DFT results

* cluster of 6 Sb atoms on a MoS2 monolayer, most stable 3D or vertical isomer: r2SCAN+rVV10 shortest Sb-Sb distance in the cluster 2.85 Å, min. distance to a surface sulfur atom 3.60 Å, net atomic charge summed over the cluster, Bader method 0.18 e, net spin magnetization of the cluster by Hirshfeld partitioning 0.0 μ_B, adhesion energy relative to the free cluster frozen in its supported geometry (positive = bound) 0.89 eV
* c-Si, aluminum–vacancy pair (Al_Si–V_Si), charge 0, spin 1/2, about C2h symmetry, nucleus: Si with 3 Si at 2.36 to 2.40 Å and 1 Al at 2.77 Å, with the most spin, mean of 2 alike: HSE06 (remark: sensitive to the k-mesh) ∫(ρ↑ − ρ↓) dV over the atom's Voronoi cell 0.176 electrons, l = 0 projected spin population in the atom's PAW sphere 0.019 electrons, net p-electron spin within the atom's projector augmented-wave sphere 0.065 electrons
* a-Si2N2O surface with 1.7 NH2 nm⁻², 3.4 OH nm⁻² and 3.4 NH nm⁻², reaction O-H* + HfCl4 → O-HfCl3* + HCl at a full inhibitor layer of (dimethylamino)trimethylsilane (bound by SiMe3(NMe2) + H* → SiC3H9* + C2H7N; 2.5 per nm²), less one molecule per cell,, 1.18 nm² periodic slab, gas held at 10 Pa: transition-state theory on optB88-vdW//r2SCAN+rVV10 (remark: not checked against measurements; its edge-sharing tetrahedra may be unusually reactive; no saddle was found; one patch of a glass that a learned potential made; the products lie above the transition state; the slab has a lower form; with estimated vibrations) log10 of the reactive uptake coefficient at 250 °C -0.7
* bare copper(100), inhibitor layer of (dimethylamino)trimethylsilane (bound by SiMe3(NMe2) → SiC5H14N* + ½ H2), 1.01 nm² periodic slab model: rev-vdW-DF2//r2SCAN+rVV10 (remark: r2SCAN+rVV10 missed its lab check on layers' densities and losses; its electronic state is in doubt; the full layer is unfavourable at 200 °C and 100 Pa) differential reaction energy per molecule between coverages of 2 and 3 nm⁻² 1.28 eV
* silanol-terminated SiO2(101) in the α-cristobalite structure, αOH = 4.9 OH/nm² (single silanols only), reaction O-H* + O-Hf(NEtMe)3* → (O)2Hf(NEtMe)2* + HNEtMe (later ligand exchange; following O-H* + Hf(NEtMe)4 → O-Hf(NEtMe)3* + HNEtMe; the grafted Hf is bonded to one O and one OH of the surface), 1.63 nm² simulation cell: r2SCAN+rVV10 (remark: not checked against measurements) reaction energy to the separated products -0.09 eV, reaction energy to separated products at the most favorable site found -0.28 eV, reaction energy, final state = products on the surface before desorption -0.43 eV, product desorption energy 0.34 eV
* amorphous Si3N4 with 4.3 NH2 and 4.3 NH per 100 Å² of surface, reaction RuCpEt(CO)2 → Ru(C5H5)Et(CO)* + CO (RuCpEt(CO)2 = dicarbonyl(cyclopentadienyl)(ethyl)ruthenium) at a full inhibitor layer of acetylacetone (enol) (bound by Hacac + NH2* → C5H7O2* + NH3; 3.4 per nm²), 1.16 nm² periodic slab, gas held at 10 Pa: transition-state theory on optB88-vdW//r2SCAN+rVV10 (remark: not checked against measurements; a structure isn't fully relaxed; from a constrained structure, not a true saddle; its edge-sharing tetrahedra may be unusually reactive; one patch of a glass that a learned potential made; the slab has a lower form; with estimated vibrations) log10 k_fwd (k_fwd in s⁻¹, adsorbed reactant) at 250 °C -58.9
* the aqueous cleavage of the Si-N bond of Si(OH)3-N(SiH3)2 (a cluster model of silicon nitride) by HO2⁻ (keeping its O-O bond), 3 further explicit waters, etchant at 1 mol/L, associative path: PBE0-D3(BJ)/SMD//B3LYP-D4 (remark: this method missed its lab check; in ωB97M-V/SMD it lies below a neighboring minimum, so is no barrier from that side) Gibbs free energy of the second transition state (H transfer) relative to the separated reactants at 25 °C 44.4 kJ mol⁻¹, ΔG(TS3, Si–N cleavage) vs. separated reactants at 25 °C 54.8 kJ mol⁻¹
* InGaZnO4 in a low-density amorphous state at 5.24 g/cm³, In atom (bonded to 5 O; to 6 O without the defect; 3.78 Å from the defect) at an O vacancy (charge +2; the missing O was bonded to 2 In and 1 Zn; nearest metals In at 2.0 Å, In at 2.1 Å, Zn at 2.3 Å, Ga at 3.1 Å and Zn at 3.2 Å): r²SCAN (remark: such values missed their lab check, which had only other elements; a learned potential made the glass; includes a lasting rearrangement of the glass) C_Q (e²qQ/h) of ¹¹⁵In -147 MHz, electric-field-gradient (EFG) asymmetry η 0.43
* adsorbed BH2 on Mo(110) with preadsorbed (CH3)3CN at 2.9 per nm², periodic surface cell of 1.75 square nanometres: r2SCAN+rVV10//rev-vdW-DF2 (remark: the same calculation in rev-vdW-DF2 missed its lab check on clean surfaces; the clean surface's cell may differ in width) change in E_ads with respect to the pristine surface (positive = less strongly bound) 0.08 eV
* unsupported 7-cation-layer (100) slab cleaved from ferroelectric o-HfO2 (Pca21), polar along c, both faces bare: PBEsol on r2SCAN+rVV10 geometries (remark: not checked against measurements) surface energy σ (mean of both faces) 1.63 J/m², energy above the bulk monoclinic (P21/c) polymorph 428.2 meV per cation, energy of the uncleaved crystal above the bulk monoclinic phase (space group P21/c) 60.0 meV per cation, abs. face-to-face vacuum-level offset 0.01 eV
* single Co adatom on Ru(0001) with 0.25 ML Mn substituted into the top layer: transition-state theory on PBEsol (remark: not checked against measurements; the added element's arrangement is assumed) Γ_hop per path in the easiest direction at 25 °C 2.4e+06 s⁻¹, Γ_hop per path in the easiest direction at 100 °C 4.4e+07 s⁻¹, Γ_hop per path in the easiest direction at 250 °C 1.2e+09 s⁻¹, Γ_hop per path in the easiest direction at 400 °C 7.3e+09 s⁻¹
* 4H-SiC, fluorine–vacancy complex (F_C–V_Si), 4H polytype, charge +2, spin 3/2, on the hexagonal site of Si and the quasi-cubic site of C, about Cs symmetry, nucleus: Si with 4 C at 1.84 to 1.89 Å, 1.84 Å from the atom with the most spin, mean of 4 alike: HSE06 (remark: a state with opposed spins is lower; not HSE06's ground state; the isotropic part lacks core polarization) ²⁹Si principal hyperfine coupling constant (smallest in magnitude) 10.6 MHz, intermediate-magnitude principal value of the ²⁹Si hyperfine tensor 11.0 MHz, ²⁹Si principal hyperfine coupling constant of largest magnitude 11.5 MHz
* Si0.5Ge0.5(100), with OH on each dimer's Si and H on its Ge, on alternate sides of the row, after replacing 1.6 OH per nm² by Cl, in-plane supercell area: 1.23 nm2: r2SCAN+rVV10 (remark: one random arrangement of the alloy) mean QTAIM (Bader) atomic charge in the starting surface, surface Si subsequently bonded to 1 added Cl 1.03 e, post-modification mean Bader charge of surface Si bound to 1 added Cl 0.76 e, average length of intact back bonds to Ge and Si before modification, for surface Si that bonds to 1 added Cl 2.401 Å, mean bond length of the unbroken Si–Ge and Si–Si backbonds after surface modification (surface Si bound to 1 of the added Cl atoms) 2.396 Å
* surface-bound Ru(CO) on aluminum-terminated RuAl(100): RPBE//rev-vdW-DF2 (remark: the same calculation in rev-vdW-DF2 missed its lab check) formation energy taking Ru(s), CH4(g), H2O(g) and H2(g) as the reference states 1.86 eV
* gas-phase reaction SiBr3I → SiBr3 + I: PBE0-D3(BJ) reaction enthalpy at 298 K 278.4 kJ mol⁻¹, reaction entropy ΔS at T = 298 K and p = 1 bar 141 J/(mol K)
* monoclinic (P21/c) ZrO2, clamped to the polar phase's (001) plane at 0% biaxial strain, in its own lowest orientation: PBEsol (remark: not checked against measurements) energy relative to the polar o-phase (Pca2_1) film -47.5 meV per formula unit
* aqueous-phase reaction between H2O2 and GeF(OH)3 forming HF and Ge(OH)3(OOH), undissociated solutes at 1 mol L⁻¹ in pure water, no explicit solvent molecules: ωB97M-V/C-PCM//B3LYP-D4 (remark: checked against only a few measurements) ΔG of reaction (25 °C) 39.5 kJ mol⁻¹
* isolated Pb atom on substrate-free 1H-TaS2 single layer with a through-thickness S divacancy, one S atom missing from each face at the same lateral site: r2SCAN+rVV10 on rev-vdW-DF2 geometries (remark: not checked against measurements; noisy, as this method makes the sheet falsely magnetic) cross-layer diffusion barrier starting at the landing site 2.73 eV
* freestanding (001)-oriented brookite (Pbca) TiO2 film 6 cation layers thick, 5 adsorbed H2O per face per 50 Å² surface unit cell, indices based on a 9.2 × 5.4 × 5.1 Å unit cell: LDA on r2SCAN+rVV10 geometries (remark: not checked against measurements; these methods wrongly put other TiO2 phases below rutile) energy relative to bulk rutile (P42/mnm) and isolated H2O at 0 K -271.2 meV per cation, total energy of the uncleaved crystal relative to that of bulk rutile (space group P42/mnm) -31.7 meV per cation
* periclase (MgO), magnesium-site scandium (Sc_Mg): HSE06 (remark: this method missed its lab check on levels) zero-phonon line for hole capture in charge state 0 6.27 eV, Franck–Condon relaxation energy on hole trapping by the 0 charge state 1.28 eV, average phonon energy for hole capture in charge state 0 78 meV, lower bound on the Huang–Rhys factor S for hole capture in charge state 0 16.4, ΔEb (classical, nonradiative hole capture, q = 0) 4.86 eV, luminescence band maximum for radiative capture of a hole by the defect with charge 0 4.99 eV
* near-interface O vacancy in Al2O3/Al0.25Ga0.75N(0001), interface 2 between Al0.25Ga0.75N (N face, (000-1)) and amorphous Al2O3, 4.7 Å into the Al2O3, 3 Al nearest neighbours, EF at VBM (Al0.25Ga0.75N), with respect to O2 molecules: HSE06 (remark: one site in one model; a lower structure may be missing; not checked against measurements) defect formation energy in charge state +2 0.49 eV
* Tc + Cd system (two neutral atoms in free space), energies in the center-of-mass system, collision at zero impact parameter, lowest state found: scalar-relativistic PBE0 (remark: not checked against measurements) internuclear separation at closest approach for E = 1000 eV 0.698 Å, internuclear separation at closest approach for E = 3000 eV 0.4981 Å
* NiSi2 in Fm-3m, free-standing 3.11 nm thick (111) film, 30 atomic layers, both faces Si-terminated and cut 0.78 Å above the next Ni layer, 300 K, current along [10-1]: RPBE on rescaled r2SCAN geometries (remark: not checked against measurements) G_ball/W 19.6 G₀/nm, ballistic conductance normalised to cross-sectional area 0.481 ×10¹⁵ S/m², ballistic G/A as a fraction of the bulk value 0.807, conductivity normalised by its bulk value at the same constant τ 0.652
* the aqueous cleavage of the Si-O bond of Si(CH3)3-OSiH3 (a cluster model of a low-k organosilicate) by H3PO4, 3 further explicit waters, etchant at 1 mol/L, direct path with no adduct: ωB97M-V/C-PCM//B3LYP-D4 (remark: this method missed its lab check; the change with temperature is unreliable) log10 k (Eyring, per bond, k in s⁻¹, 80 °C, 1 M etchant) -5.3, log10 k (Eyring, per bond, k in s⁻¹, 160 °C, 1 M etchant) -3.7
* amorphous oxide with a metal composition of In:Ga:Zn = 3:1:2, In atom (bonded to 5 O; 3.77 Å from the defect) at interstitial H (charge -1; as H on metal; nearest metals In at 1.8 Å, In at 2.0 Å, In at 2.8 Å, In at 3.0 Å and In at 3.4 Å): LAK on r2SCAN geometries (remark: such values missed their lab check, which had only other elements; a learned potential made the glass; usually not the lowest form at this charge; includes a lasting rearrangement of the glass; the sign means little, as η is near 1) C_Q (e²qQ/h) of ¹¹⁵In -124 MHz
* SiO2-on-silicon system with (001) substrate orientation, added S atom (bonded to 1 H at 1.34 Å and 1 Si at 2.12 Å with an angle of 100°; 0.7 Å into the amorphous SiO2 from the interface) at a Si dangling bond (backed by three Si, a model of the Pb1 centre) with added SH (charge 0; 0.4 Å into the amorphous SiO2 from the interface) in a stack: HSE06 (remark: one small model of the interface) ground-state IAO charge of S -0.27 e
* cubic NbC in Fm-3m, #225, carbon-site ruthenium (Ru_C): optB86b-vdW on r2SCAN geometries (remark: not checked against measurements) solution energy of Ru relative to bulk Ru and diamond 4.87 eV
* amorphous oxide with a metal composition of In:Ga:Zn = 1:4:1, O atom (bonded to 1 In and 2 Ga; 2.88 Å from the defect) at an O vacancy holding one H (charge +1; as H on metal; the missing O was bonded to 1 In and 2 Ga; nearest metals Ga at 1.9 Å, In at 2.5 Å, Ga at 2.9 Å, Ga at 2.9 Å and Ga at 3.3 Å): LAK on r2SCAN geometries (remark: such values missed their lab check; a learned potential made the glass) ¹⁷O QCC (C_Q) 4.65 MHz
* amorphous Ga-Zn mixed oxide with a molar Ga-to-Zn ratio of 1:2, Ga atom (bonded to 4 O; 2.43 Å from the defect) at interstitial H (charge +1; as a hydroxyl; nearest metals Zn at 2.3 Å, Ga at 2.4 Å, Ga at 2.8 Å, Zn at 3.0 Å and Zn at 3.1 Å): r²SCAN (remark: not checked against measurements; a learned potential made the glass; includes a lasting rearrangement of the glass; without the cell's charged background, about 0.2 eV higher per unit of positive charge; with the core hole its sign may differ) Ga 1s XPS binding energy shift (initial-state approximation) referenced to the mean of all Ga sites in the defect-free film -0.30 eV, initial-state Ga 1s core-level binding energy shift relative to the same atom in the defect-free structure 0.33 eV
* NEt3 adsorbed on bare W(110), coverage 0.88 per nm², intact: vdW-DF2 (remark: the same calculation in r2SCAN+rVV10 missed its lab check) Ead (negative values indicate attraction to the surface) -0.64 eV
* bare Ir(111), Cl atom (bonded to 3 Ir of the surface) of reacted WOCl4 (split into Cl3OW (on Ir) and Cl (on Ir)), coverage 0.98 per nm²: PBEsol ΔSCF on r2SCAN+rVV10 geometries (remark: its lab check passed, but had no case like this; other products may be lower) Cl 2p3/2 BE (vs. EF, one-point calibration to experiment) 198.85 eV
* TiN(111) surface with a full O monolayer at bulk-continuation N sites, one in three O present as O-H, reaction H2 → H* + H*, 0.93 nm² periodic slab, gas held at 10 Pa: transition-state theory on optB88-vdW//r2SCAN+rVV10 (remark: r2SCAN+rVV10 missed its lab check on barriers; with estimated vibrations) log10 k_fwd (k_fwd in s⁻¹, adsorbed reactant) at 250 °C -15.4